- ScAl2N3 (space group Cm), neutral N vacancy (site 1 of 6), 36-atom cell: r²SCAN net spin magnetisation per cell 1 μB, largest single-site spin moment (m_max) 0.152 μB
- alpha-tin difluoride (space group No. 15), neutral interstitial H atom, 48 atoms/cell: r²SCAN net spin magnetisation per cell 1 μB, largest single-site spin moment (m_max) 0.165 μB
- CsH (space group P-6m2), neutral Cs vacancy, 36-atom cell: WC (remark: doubtful: the moment doesn't fit the electron count, so bands are partly filled on this k-mesh) net spin magnetisation per cell 0.500 μB, largest single-site spin moment (m_max) 0.031 μB
- beta-OsP4 (space group P-1), S substituting for P (site 4 of 6), 1 in 36: N12 net spin magnetisation per cell 0.999 μB, largest single-site spin moment (m_max) 0.233 μB
- β-selenious anhydride, Fe substitutional on Se (site 1 of 2), 6.25% Fe substitution: r²SCAN net spin magnetisation per cell 4 μB, largest single-site spin moment (m_max) 2.940 μB
- AuCsPRb (space group No. 11), neutral interstitial H atom, 32 atoms/cell: r²SCAN (remark: doubtful) net spin magnetisation per cell 0.500 μB, largest single-site spin moment (m_max) 0.020 μB
- Hf4ZrS5Se5 (space group P3m1), I substituting for S (site 2 of 5), 1 in 15: MGGAC (remark: doubtful: the moment doesn't fit the electron count, so bands are partly filled on this k-mesh) net spin magnetisation per cell 0.616 μB, largest single-site spin moment (m_max) 0.094 μB
- manganese(III) orthophosphate (MnPO4) (space group No. 62), Ti substitutional on Mn, 25% Ti substitution: WC (remark: not the ground state) net spin magnetisation per cell 13 μB, largest single-site spin moment (m_max) 4.292 μB
- CaCuO4Pt (space group No. 74), Sb substitutional on Cu, 1 of 4 replaced: PBEsol (remark: doubtful: the moment doesn't fit the electron count, so bands are partly filled on this k-mesh) net spin magnetisation per cell 1.506 μB, largest single-site spin moment (m_max) 0.518 μB
- t-hafnium(IV) oxide, Cr substitutional on Hf, 1 of 8 replaced: PBEsol+SOC net spin magnetisation per cell 2 μB, largest single-site spin moment (m_max) 1.844 μB, maximum absolute m_orb over all atomic sites 0.038 μB
- Al3GaP3Sb (space group No. 156), neutral vacancy on the Al sublattice (next to 4 P), 32 atoms/cell: PBEsol (remark: doubtful: the moment doesn't fit the electron count, so bands are partly filled on this k-mesh) net spin magnetisation per cell 0.766 μB, largest single-site spin moment (m_max) 0.099 μB
- Ba3HfO9Ti2 (space group No. 164), vanadium substitutional on Ti, 1 of 4 replaced: r²SCAN+rVV10 net spin magnetisation per cell 1 μB, largest single-site spin moment (m_max) 0.852 μB
- magnesium metasilicate post-perovskite (space group No. 63), Re substitutional on Mg, 16.7% Re substitution: optB88-vdW net spin magnetisation per cell 1 μB, largest single-site spin moment (m_max) 0.862 μB
- CoO4U (space group No. 74), Cr substitutional on Co, 1 of 4 replaced: PBEsol+SOC net spin magnetisation per cell 11.01 μB, largest single-site spin moment (m_max) 2.571 μB, maximum absolute m_orb over all atomic sites 0.193 μB
- discandium trisulfide (Sc2S3) (space group No. 70), vanadium substitutional on Sc (site 1 of 2), 1 of 16 replaced: r²SCAN+D3(BJ) net spin magnetisation per cell 2 μB, largest single-site spin moment (m_max) 1.770 μB
- Br6GeScTl (space group No. 149), Pb substitutional on Tl, 1 of 6 replaced: r²SCAN net spin magnetisation per cell 1 μB, largest single-site spin moment (m_max) 0.116 μB
- C2NH8Br (space group No. 11), Te substitutional on Br, 1 of 4 replaced: rVV10 net spin magnetisation per cell 1 μB, largest single-site spin moment (m_max) 0.399 μB
- ScAgTiS4 (space group Imma), Sb substituting for Ti, 1 in 4: PBEsol (remark: doubtful) net spin magnetisation per cell 0.204 μB, largest single-site spin moment (m_max) 0.035 μB
- tristrontium dibismuthide (Sr3Bi2) (space group No. 167), neutral interstitial H atom, 30 atoms/cell: r²SCAN+rVV10 net spin magnetisation per cell 1 μB, largest single-site spin moment (m_max) 0.314 μB
- AlGa3N3P (space group No. 6), Si substitutional on N (site 1 of 3), 1 of 12 replaced: r²SCAN net spin magnetisation per cell 1 μB, largest single-site spin moment (m_max) 0.214 μB
- cadmium(II) telluride (CdTe), Nb substitutional on Cd, 12.5% Nb substitution: M06-SX net spin magnetisation per cell 3 μB, largest single-site spin moment (m_max) 1.996 μB
- RbKHgTe (space group F-43m), Sr substituting for K, 1 in 8: MS-B86bl (remark: doubtful: the moment doesn't fit the electron count, so bands are partly filled on this k-mesh) net spin magnetisation per cell 0.749 μB, largest single-site spin moment (m_max) 0.013 μB
- CoAl2S4 (space group I41/amd), As substituting for S, 1 in 16: OFR2 (remark: not the ground state; doubtful: the moment doesn't fit the electron count, so bands are partly filled on this k-mesh) net spin magnetisation per cell 11.22 μB, largest single-site spin moment (m_max) 2.340 μB
- strontium tin oxide (SrSnO3) (space group No. 74), vanadium substitutional on Sn, 1 of 6 replaced: r²SCAN net spin magnetisation per cell 1 μB, largest single-site spin moment (m_max) 0.857 μB